C_Si defect near the polar-face SiO2/4H-SiC interface, depth 0.8 Å in the 4H-SiC, SiO2 on Si-face (0001), interface 1 by HISS (remark: one site in one model; shallow levels aren't counted; includes a wider rearrangement of the stack) => most stable defect charge state at the valence-band edge of 4H-SiC 2 e, stable defect charge in the n-type limit (E_F = E_CBM) of 4H-SiC -2 e